Calculated properties

monoclinic InSn (P21/m, monoclinic)
functional: r²SCAN
average volume per atom: 27 Å³ per atom

Y2ScAg (P4mm)
functional: r²SCAN
average volume per atom: 27 Å³ per atom

tetragonal AsB2P (P-4m2, tetragonal)
functional: TM
average volume per atom: 12 Å³ per atom

TiTe3 (P21/m)
functional: r2SCAN+D3(BJ)
average volume per atom: 27 Å³ per atom